Crystal; Symmetry; Theory; Remark; Formation energy from the elements [eV atom⁻¹]
Mo1 N1 Zr1; P4/nmm; HSE06; doubtful: it includes the strain energy of another functional's geometry; -1.2
In1 Nb1 Ni2; Fm-3m; HSE06; -; -0.2
As1 In7 P2 Sb4; R3m; PBEsol; -; -0.1
Ag2 Se3 Si1; Cmc2_1; r2SCAN; -; -0.3
In1 Pt4 Y1; F-43m; LDA; -; -0.8
C3 Si2 W1; P3m1; PBEsol; -; 0.1
Zn6S5Te; Cm; r2SCAN; -; -0.9
Co2 In1 Mg1; Fm-3m; SevenNet-l3i5 (machine-learned potential); -; 0.0
YV2Ga2; I4/mmm; OFR2; -; -0.3
BaMg2SbBi; P3m1; PBEsol+D3(BJ); -; -0.7
Pd1 Te5; P2/m; r2SCAN; -; -0.1
Nb2 Sc1 Zn6; P6/mmm; PBEsol; -; -0.2
Ta2Ru2IrCo3; C2/m; HSE06; -; -0.1
Al2 As1 Ga2 N3; Cm; r2SCAN; -; -0.6
C15 LuIr2; -; HSE06; doubtful: it includes the strain energy of another functional's geometry; -0.9
Cd3 Hg1 Mg2 Te6; P3m1; mBEEF; doubtful: it includes the strain energy of another functional's geometry; -0.7
Ca4Ag3AuP4; Imm2; HSE06; -; -0.8
ordered Mg0.5Cd0.5S0.75Te0.25; Cmmm; HSE06; -; -0.9
Al3 Pd2 Pt1 Zr3; P-62m; r2SCAN-L; doubtful: it includes the strain energy of another functional's geometry; -0.8
Ge3 S2 Se4; P3m1; MS0; doubtful: it includes the strain energy of another functional's geometry; -0.1
ordered Cs0.5Rb0.5LiS; P4mm; PBEsol+D4; -; -1.3
Cu1 Nb1 O6 V1; P1; PBEsol; -; -2.0
Au1 Bi1 K1 Rb1; P2_1/m; rev-vdW-DF2; -; -0.4
AlGaS3; Cc; PET-OMat-S+D3(BJ) (machine-learned potential); -; -1.0